{"compound": "Ca2PbCuF8", "space_group": "No. 2", "method": "r²SCAN", "atomic volume [Å3/atom]": 14}
{"compound": "Ba2Pd3Au", "space_group": "R-3m", "method": "r²SCAN", "product of resistivity and electron mean free path along the least favourable axis [×10⁻¹⁶ Ω m²]": 20.1}
{"compound": "Ca2Zn2Sn", "space_group": "No. 65", "method": "r²SCAN", "N(EF) [per eV per atom]": 0.38}
{"compound": "ZrNiIrSn", "space_group": "No. 216", "method": "r²SCAN", "imaginary part of the interband dielectric function at 3 eV": 16, "imaginary part of the interband dielectric function at 5 eV": 15}
{"compound": "Na3PdRh3O8", "space_group": "No. 166", "method": "r²SCAN", "density-of-states mass of conduction electrons [mₑ]": 3.6, "electron effective density of states (Nc) at 300 K [per cm³]": 1.7e+20, "energy difference between the first and second conduction bands [eV]": 0.29, "hole effective mass mh* [mₑ]": 7.4, "valence band DOS mass [mₑ]": 16, "NV (300 K) [per cm³]": 1.6e+21}
{"compound": "NbV4Mn5", "space_group": "No. 123", "method": "r²SCAN", "slope of ln(magnetic moment) vs. ln(volume)": 1.71, "bulk modulus B [GPa]": 103}
{"compound": "Li2MgMn3O8", "space_group": "No. 212", "method": "r2SCAN+U", "bulk modulus B0 [GPa]": 132}
{"compound": "ordered Cs0.75Na0.25Ge", "space_group": "No. 63", "method": "r²SCAN", "electron occupation of the 5p subshell per cesium atom": 5.9, "barycentre of the filled part of the Cs 5p band referenced to the valence band edge Ev [eV]": -9.75, "electron occupation of the 4s subshell per germanium atom": 1.6, "barycentre of the filled part of the Ge 4s band referenced to the valence band edge Ev [eV]": -6.84, "electron occupation of the 4p subshell per germanium atom": 3.0, "barycentre of the filled part of the Ge 4p band referenced to the valence band edge Ev [eV]": -1.44}
{"compound": "LaRhIr", "space_group": "No. 74", "method": "r²SCAN", "free-carrier plasma energy without interband screening [eV]": 3.10, "minimum unscreened plasma energy over polarizations [eV]": 3.02, "lowest plasmon energy [eV]": 10.78, "Q_LSP (−ε′/ε″) at 633 nm": 0.44, "opaque-surface solar absorptance α_sol [%]": 36, "daylight transmission at 10 nm thickness [%]": 20}
{"compound": "YCuC", "space_group": "No. 12", "method": "r²SCAN", "N(EF) [per eV per atom]": 0.40}
{"compound": "AgGaTe3", "space_group": "C2/c", "method": "r2SCAN+rVV10", "density-of-states mass of conduction electrons [mₑ]": 1.3, "electron effective density of states (Nc) at 300 K [per cm³]": 3.5e+19, "energy difference between the first and second conduction bands [eV]": 0.00, "hole effective mass mh* [mₑ]": 0.33, "valence band DOS mass [mₑ]": 0.87, "NV (300 K) [per cm³]": 2e+19}
{"compound": "Ca2IrO4", "space_group": "No. 189", "method": "r²SCAN", "PDOS(EF) of calcium 3d orbitals per eV per atom of Ca": 0.019, "PDOS(EF) of iridium 5d orbitals per eV per atom of Ir": 0.75, "PDOS(EF) of oxygen 2p orbitals per eV per atom of O": 0.11}
{"compound": "Sr3Au2Ga4", "space_group": "No. 12", "method": "r²SCAN", "Ga–Ga nearest-neighbor distance [Å]": 2.55, "nearest-neighbour bond length d(Au–Ga) [Å]": 2.59, "nearest-neighbour bond length d(Sr–Au) [Å]": 3.33}
{"compound": "Y3Zn2Ga", "space_group": "No. 123", "method": "r²SCAN", "N(EF) [per eV per atom]": 0.78}
{"compound": "SbAs3", "space_group": "No. 166", "method": "r2SCAN+rVV10", "CIE 1976 lightness": 77, "a* value": 2, "b*": 0.00, "C* (CIELAB color)": 2}
{"compound": "BaLaPd2Sb2", "space_group": "No. 164", "method": "r2SCAN+rVV10", "average Bader volume per Ba atom [Å³]": 27.9, "average Bader volume per La atom [Å³]": 22.5, "average Bader volume per Pd atom [Å³]": 25.2, "average Bader volume per Sb atom [Å³]": 32.0}
{"compound": "Pb2V2O5(SeO3)2", "space_group": "P-1", "method": "r2SCAN + spin-orbit coupling", "VB spin splitting [meV]": 0.00, "spin-splitting coefficient αVB [eV Å]": 0.00, "SOC-induced conduction-band spin splitting [meV]": 0.00, "spin-splitting coefficient αCB [eV Å]": 0.00}
{"compound": "C4H18B12", "space_group": "No. 15", "method": "r2SCAN+rVV10", "elastic constant C44 [GPa]": 3.6, "elastic constant C55 [GPa]": 7.4, "elastic constant C66 [GPa]": 1.6, "elastic constant C15 [GPa]": 3.9, "elastic constant C25 [GPa]": -3.1, "elastic constant C35 [GPa]": -0.9}
{"compound": "BaCaRu2Si2", "space_group": "P4mm", "method": "r²SCAN", "formation enthalpy [eV per atom]": -0.7}
{"compound": "Ba2HfZrS6", "space_group": "Fm-3m", "method": "r2SCAN+rVV10", "energy separation between the two highest valence bands [eV]": 0.00}
{"compound": "La2YPt2AgIn3", "space_group": "No. 38", "method": "r²SCAN", "electron occupation of the 5p subshell per indium atom": 2.2, "In 5p-band center vs. EF (occupied states) [eV]": -2.34}
{"compound": "Ca2CuP2", "space_group": "No. 12", "method": "r²SCAN", "plasma energy ħω_p [eV]": 0.78, "r.m.s. Fermi speed [×10⁵ m/s]": 2.45, "ρλ [×10⁻¹⁶ Ω m²]": 247, "plasma frequency along the direction where it is lowest [eV]": 0.56, "largest principal value of ωp [eV]": 1.05, "product of resistivity and electron mean free path along the most favourable axis [×10⁻¹⁶ Ω m²]": 170}
{"compound": "Ca2HgCl6", "space_group": "No. 12", "method": "r2SCAN+rVV10 shifted to the HSE06 gap", "energy at which direct absorption first reaches 1 per micrometre [eV]": 4.14, "calculated onset–gap separation (E_onset − E_gap) [eV]": 0.37, "energy at which direct absorption first reaches 10 per micrometre [eV]": 4.64, "α_dir(589 nm) [per μm]": 0.00, "maximum theoretical PV efficiency for a 0.5-micrometer-thick absorber (direct absorption only) [%]": 0.0}
{"compound": "CaHg2", "space_group": "No. 191", "method": "r²SCAN", "elastic constant C11 [GPa]": 105, "elastic constant C12 [GPa]": 53.4, "elastic constant C13 [GPa]": 21.3, "elastic constant C33 [GPa]": 51.5, "elastic constant C44 [GPa]": 13.7}